| crystal | symmetry | functional | result |
|---|---|---|---|
| LaYNi₂P₂ | P3̄m1, trigonal | r2SCAN | interband ε2 at 0.5 eV 19; interband ε2 at 0.75 eV 21; interband ε2 at 1 eV 21; interband ε2 at 1.25 eV 18; interband ε2 at 1.5 eV 18; interband ε2 at 2 eV 11 |
| La₂Rh₂PtSi₃ | Amm2, orthorhombic | r2SCAN | absorption cross section per unit volume of a small sphere in water from 400 to 700 nm 17 μm²/μm³; absorption cross section per unit volume of a small sphere in water from 700 to 1350 nm 6.1 μm²/μm³ |